DFT results

According to optB86b-vdW, delta-MoN in P63mc has a density of states N(E) averaged over approximately EF ± 0.4 eV of 0.386 states/eV per atom.

According to WC, tetragonal Ti₄Nb₃Al₉ in P4/mmm, no. 123 (-3% isotropic strain within the (001) plane) has a density of states N(E) averaged over approximately EF ± 0.4 eV of 0.631 states/eV per atom.

At the DFT-PBE level, hexagonal LuLaRu₆Si₄ in P6/mmm, no. 191 (3 GPa) shows a density of states N(E) averaged over approximately EF ± 0.4 eV of 0.794 states/eV per atom.

According to DFT (r2SCAN), WS3 in P6/mmm has a density of states N(E) averaged over approximately EF ± 0.4 eV of 0.477 states/eV per atom.

According to DFT-PBEsol, orthorhombic Mg₂AsO₅ in Pnnm, no. 58 ([010] axis strained uniaxially by -2%) (remark: doubtful) has a density of states N(E) averaged over approximately EF ± 0.4 eV of 0.481 states/eV per atom.

At the DFT (r2SCAN) level, fluorite-type NbH₂ shows a density of states N(E) averaged over approximately EF ± 0.4 eV of 0.333 states/eV per atom and a highest Γ-point phonon frequency of the simulation cell of 1362 cm⁻¹.

At the DFT (r2SCAN) level, MnS2 in Pa-3 shows a density of states N(E) averaged over approximately EF ± 0.4 eV of 0.183 states/eV per atom, a spin polarization P close to the Fermi level of -86.90 % and a maximum spin magnetic moment on a single atom of 1.175 μ_B. In experiments on MnS2 (pyrite, Pa-3), the ordered moment is 5 μB (for Mn).

At the DFT-PBE level, orthorhombic Ta₃CN₂ in Imm2, no. 44 shows a density of states N(E) averaged over approximately EF ± 0.4 eV of 0.230 states/eV per atom.

At the DFT (LDA) level, Nb4CN3 in Cmm2 shows a density of states N(E) averaged over approximately EF ± 0.4 eV of 0.340 states/eV per atom.

According to DFT-PBE, Si5GeP8 in Pm (+3% biaxial strain in the (010) plane) has a density of states N(E) averaged over approximately EF ± 0.4 eV of 0.175 states/eV per atom, a strain energy of 14.78 meV atom⁻¹ and an average in-plane stress (tensile positive) of 3.546 GPa.

According to rev-vdW-DF2, monoclinic Ba₂Ni₅Ge₄ in C2/m, no. 12 (+1.6% isotropic strain within the (010) plane) has a density of states N(E) averaged over approximately EF ± 0.4 eV of 0.601 states/eV per atom.

According to rVV10, AlB2Sb3 in P3m1 has a density of states N(E) averaged over approximately EF ± 0.4 eV of 0.361 states/eV per atom.

According to DFT (LDA), ZrSi7C4Ge4 in P3m1 has a density of states N(E) averaged over approximately EF ± 0.4 eV of 0.306 states/eV per atom.

According to SCAN, ZrNb5N6 in Cmmm has a density of states N(E) averaged over approximately EF ± 0.4 eV of 0.428 states/eV per atom.

According to DFT (LDA), trigonal HfTaMoC₃ in P-3m1, no. 164 has a density of states N(E) averaged over approximately EF ± 0.4 eV of 0.357 states/eV per atom.

At the DFT-PBEsol level, HfSi5C3Ge3 in P3m1 (remark: doubtful) shows a density of states N(E) averaged over approximately EF ± 0.4 eV of 0.320 states/eV per atom.